NbP2 (C2/m) | r2SCAN meta-GGA | σ_abs/V for a small spherical nanoparticle in water at λ = 400–700 nm 7.2 μm²/μm³ | σ_abs/V for a small spherical nanoparticle in water at λ = 700–1350 nm 2.6 μm²/μm³